Computed values

Q: What does PBEsol give for a (001) film of Ni4Al (about 7 Å thick, with Mo for the outermost Al)?
A: The mean nearest-neighbor separation is 2.438 Å, the thickness t measured between outermost atomic centres is 5.286 Å and the first-neighbor distance from a substitutional site to the film's host atoms is 2.438 Å.

Task: estimate the HSE06 result for the YPtNi (10-10) surface (space group P-62m, hexagonal) (thickness t = 11.7 Å) (remark: doubtful: it includes the strain energy of another functional's geometry).
Answer: γ_surf 1.63 J m-2